First-principles data

## CoCuAl (space group I4mm), on the lattice of CoAgAl
DFT-PBE results
remark: doubtful
N(E) within ~0.2 eV of EF: 0.597 states/eV per atom

## SbBN2 (space group Cmm2)
DFT (LDA) results
N(E) within ~0.2 eV of EF: 0.374 states/eV per atom
average Fermi velocity: 4.442 10⁵ m/s

## RuPdGeSi (space group P21)
DFT-PBEsol results
N(E) within ~0.2 eV of EF: 0.153 states/eV per atom

## tetragonal BCr
DFT-PBE results
N(E) within ~0.2 eV of EF: 0.545 states/eV per atom

## ErGa3 (space group Pm-3m, #221), at 15 GPa
AM05+U results
N(E) within ~0.2 eV of EF: 0.365 states/eV per atom
average Fermi velocity: 7.350 10⁵ m/s
spin polarisation near the Fermi level: -9.67 %
maximum local spin moment: 2.978 μB

## Hf2S6V, ultrathin sheet
DFT (LDA) results
N(E) within ~0.2 eV of EF: 0.467 states/eV per atom
spin polarisation near the Fermi level: 74.91 %
maximum local spin moment: 0.886 μB

## Al2NbTi (space group Fm-3m, #225), on the lattice of TiNbRu2
r2SCAN+rVV10 results
N(E) within ~0.2 eV of EF: 0.766 states/eV per atom
average Fermi velocity: 3.962 10⁵ m/s

## Cu2AsCl (space group P3m1), +1% biaxial strain in the (0001) plane
DFT-PBE results
N(E) within ~0.2 eV of EF: 0.402 states/eV per atom
average Fermi velocity: 4.648 10⁵ m/s

## CdFPZn (space group P-6m2, #187)
DFT (LDA) results
N(E) within ~0.2 eV of EF: 0.097 states/eV per atom

## Al6Pt3Ti (space group Amm2, #38), at 5 GPa
DFT-PBEsol results
N(E) within ~0.2 eV of EF: 0.520 states/eV per atom
spin polarisation near the Fermi level: 5.73 %
maximum local spin moment: 0.438 μB

## Si4VW (space group Cmmm, #65), +1% uniaxial strain along [100], other dimensions held
DFT (LDA) results
N(E) within ~0.2 eV of EF: 0.328 states/eV per atom

## Pb3Si3Sn2 (space group R3m, #160), -1% biaxial strain in the (0001) plane
DFT-PBE results
N(E) within ~0.2 eV of EF: 0.138 states/eV per atom
E_strained − E_unstrained: 1.784 meV per atom
average in-plane stress (σxx + σyy)/2 (tensile > 0): -0.885 GPa

## FeMnSi (space group P63/mmc, #194)
DFT-PBEsol results
N(E) within ~0.2 eV of EF: 0.719 states/eV per atom
spin polarisation near the Fermi level: -8.73 %
maximum local spin moment: 2.010 μB

## YZn5 (space group P6/mmm), on the lattice of YNi5
LDA (VWN) results
N(E) within ~0.2 eV of EF: 0.292 states/eV per atom

## SnCd2Se2Te (space group Immm), on the lattice of SnGe2Se2Te
DFT-PBE results
N(E) within ~0.2 eV of EF: 0.203 states/eV per atom

## CHf2N2V (space group Imm2, #44), -1.5% biaxial strain in the (010) plane
WC results
remark: not the ground state; doubtful
N(E) within ~0.2 eV of EF: 0.485 states/eV per atom

## C2Nb2Sr (space group P2/m, #10)
DFT-r2SCAN results
N(E) within ~0.2 eV of EF: 0.461 states/eV per atom

## L11 CuNi (space group R-3m, #166)
revTPSS results
remark: doubtful
N(E) within ~0.2 eV of EF: 0.801 states/eV per atom

## In3Sb (space group Pmm2, #25), -3.6% biaxial strain in the (100) plane, other dimensions held
DFT (LDA) results
remark: doubtful
N(E) within ~0.2 eV of EF: 0.480 states/eV per atom
average Fermi velocity: 8.446 10⁵ m/s
E_strained − E_unstrained: 27.49 meV per atom

## Heusler Cu2InSc (space group Fm-3m, #225)
DFT (LDA) results
N(E) within ~0.2 eV of EF: 0.347 states/eV per atom
average Fermi velocity: 6.297 10⁵ m/s

## MnP-type FeP, +4.5% biaxial strain in the (001) plane
DFT-PBEsol results
remark: doubtful
N(E) within ~0.2 eV of EF: 0.345 states/eV per atom

## B2 CoHf
DFT-PBEsol results
remark: not the ground state
N(E) within ~0.2 eV of EF: 1.073 states/eV per atom
average Fermi velocity: 3.897 10⁵ m/s
spin polarisation near the Fermi level: -13.53 %
elastic stiffness c11: 220.1 GPa
elastic stiffness c44: 53.28 GPa

## AlGaPSb (space group R3m, #160), -0.75% biaxial strain in the (0001) plane
DFT (LDA) results
remark: doubtful
N(E) within ~0.2 eV of EF: 0.035 states/eV per atom

## beta′-AgZn (space group Pm-3m)
DFT-PBEsol results
N(E) within ~0.2 eV of EF: 0.240 states/eV per atom
average Fermi velocity: 14.15 10⁵ m/s
Voigt–Reuss–Hill shear modulus: 32.52 GPa
Young's modulus E in the Hill approximation: 89.65 GPa